Compound; Space group; Case; Functional; Remark; Result
diamond cubic Si; Fd3̄m, No. 227; Pt in an interstitial position, charge +1, spin 1/2, about C2h symmetry, nucleus: Si with 4 Si at 2.36 to 2.37 Å, 5.96 Å from the atom with the most spin, mean of 4 alike; HSE06; probably depends on the cell's size; "net spin on the atom (in its Voronoi cell) 0.013 electrons; net p spin on the atom (in its PAW sphere) 0.006 electrons; net d spin on the atom (in its PAW sphere) 0.001 electrons"
4H-SiC; P63mc; Fe on Si's site, 4H polytype, charge 0, spin 2, on the hexagonal site of Si, about Cs symmetry, nucleus: Fe with 4 C at 1.98 Å, part of the defect and with the most spin; r2SCAN on HSE06 geometries; -; net spin on the atom (in its Voronoi cell) 3.374 electrons
monoclinic HfO2; P21/c; Fe on Hf's site, charge -1, spin 5/2, about C1 symmetry, nucleus: Fe with 6 O at 1.96 to 2.30 Å, part of the defect and with the most spin; PBEsol on HSE06 geometries; -; net spin on the atom (in its Voronoi cell) 4.055 electrons
alpha-quartz SiO2; P3221; Sb on Si's site, charge 0, spin 1/2, about C1 symmetry, nucleus: Si with 4 O at 1.61 to 1.62 Å, 3.34 Å from the atom with the most spin; r2SCAN on HSE06 geometries; -; net spin on the atom (in its Voronoi cell) 0.003 electrons